Crystal & Symmetry & System & Functional & Remark & Result \\
\hline
MgCuO2 & P21/m & nitrogen substitutional on oxygen (site 4 of 4), 12.5% N & DFT (r2SCAN) & doubtful: the moment doesn't fit the electron count, so bands are partly filled on this k-mesh & total spin magnetic moment of the cell 1.792 Bohr magnetons; maximum atom-resolved spin moment 0.565 Bohr magnetons \\
Mg3ZnO4 & R-3m & neutral Mg vacancy (site 1 of 2), 32-atom cell & DFT-PBEsol & doubtful & total spin magnetic moment of the cell 2.002 Bohr magnetons \\
digold sulfide & Pn-3m & Bi$_\text{S}$ defect, on 1 of 8 sublattice sites & DFT-PBE & doubtful: the moment doesn't fit the electron count, so bands are partly filled on this k-mesh & total spin magnetic moment of the cell 0.897 Bohr magnetons; maximum atom-resolved spin moment 0.158 Bohr magnetons \\
phenacite-type trigermanium tetranitride & - & C$_\text{N}$ defect (site 2 of 2), on 1 of 16 sublattice sites & optB88-vdW & - & total spin magnetic moment of the cell 1 Bohr magnetons; maximum atom-resolved spin moment 0.719 Bohr magnetons \\
Li$_{2}$TaNbO$_{6}$ & R3 & neutral V$_\text{Nb}$ defect, 40 atoms/cell & SCAN & - & total spin magnetic moment of the cell 5 Bohr magnetons; maximum atom-resolved spin moment 0.868 Bohr magnetons \\
antifluorite dimagnesium germanide & Fm-3m & neutral B$_\text{i}$ defect, 24 atoms/cell & DFT (r2SCAN) & doubtful & total spin magnetic moment of the cell 0.036 Bohr magnetons; maximum atom-resolved spin moment 0.010 Bohr magnetons \\
Mg$_{3}$CdZn$_{4}$O$_{8}$ & Pm & neutral V$_\text{Mg}$ defect (site 2 of 3), 32 atoms/cell & DFT-PBE & - & total spin magnetic moment of the cell 2 Bohr magnetons; maximum atom-resolved spin moment 0.255 Bohr magnetons \\
Ge$_{3}$Si$_{3}$N$_{8}$ & R3 & neutral V$_\text{N}$ defect (next to 1 Ge and 2 Si), 28 atoms/cell & LAK & - & total spin magnetic moment of the cell 1 Bohr magnetons; maximum atom-resolved spin moment 0.231 Bohr magnetons \\